Simulation summary

DFT (LDA) predicts that hexagonal CuGeTa (space group P63/mmc) has an average DOS within approximately ±0.2 eV of the Fermi level of 0.662 states/eV per atom.
PBEsol+SOC gives L12 Pt3Sn (biaxially strained by -1% in the (001) plane) an average DOS within approximately ±0.2 eV of the Fermi level of 0.326 states/eV per atom and an average electron speed at the Fermi level of 2.534 10⁵ m/s.
PBEsol+SOC predicts that cubic AuMoTi2 (space group Fm-3m) has an average DOS within approximately ±0.2 eV of the Fermi level of 0.902 states/eV per atom and an average electron speed at the Fermi level of 3.013 10⁵ m/s.
hybrid DFT (HSE06) predicts that rhombohedral CMoN3Ti3 (space group R3m) has an average DOS within approximately ±0.2 eV of the Fermi level of 0.294 states/eV per atom.